r²SCAN+rVV10 predicts that potassium silver bismuth chloride (KAgBiCl₅) in C2/c has an effective mass of holes at 12° to the bc-plane normal of 1.9 m_0, a hole effective mass along b of 6.0 m_0 and a m_h* (12° from c) of 16 m_0.
r2SCAN predicts that ScBaBSe₄ in P2₁/m has a hole effective mass along b of 0.28 m_0, a hole effective mass at 6° from the normal to the ab plane of 2.0 m_0 and a hole mass 6° off the a-axis of 4.2 m_0.
r²SCAN+rVV10 predicts that rubidium iron sulfide (Rb₄Fe₂S₅) in P1̄ has a hole effective mass along the a axis of 3.5 m_0.
r²SCAN+rVV10 gives C20H14CuO10 in P-1 a hole mass 29° off the a-axis of 20 m_0.
r2SCAN gives triclinic magnesium pyroborate a hole mass 34° off the (010) normal of 3.2 m_0 and a m_h* (38° from c) of 3.9 m_0.
r²SCAN+rVV10 gives NaC₃H₂O₃N₃·H₂O in P1̄ an effective mass of holes at an angle of 9° to [111̄] of 12 m_0, an effective mass of holes at 10° to the bc-plane normal of 20 m_0 and an effective mass of holes at an angle of 10° to [011] of 31 m_0.
r2SCAN gives YSc2PuO8 in Cmmm a hole effective mass along b of 0.57 m_0, a m_h* (∥ c) of 2.9 m_0 and a hole effective mass along the a axis of 21 m_0.
r2SCAN gives yttrium manganese indium sulfide (YMnInS₃) in Pnma a m_h* (∥ c) of 2.0 m_0, a hole effective mass along b of 2.1 m_0 and a hole effective mass along the a axis of 3.9 m_0.
r²SCAN+rVV10 predicts that C₁₄H₁₄CuN₈O₁₂ in P1̄ has a hole mass 22° off the a-axis of 39 m_0 and a hole mass 22° off the (010) normal of 50 m_0.
r²SCAN+rVV10 predicts that ordered Rb₀.₅K₀.₅EuAs in P4mm has a basal-plane hole effective mass of 24 m_0.
r²SCAN+rVV10 gives ZnF₂·2H₂O in C2/m an effective mass of holes at an angle of 26° to [101] of 1.7 m_0, a hole effective mass along b of 2.4 m_0 and an effective mass of holes at an angle of 12° to [101̄] of 7.3 m_0.
r²SCAN+rVV10 predicts that MgCa₃Br₂Cl₆ in C2/m has an effective mass of holes at an angle of 31° to [101] of 2.0 m_0, an effective mass of holes at an angle of 11° to [101̄] of 3.9 m_0 and a hole effective mass along b of 7.7 m_0.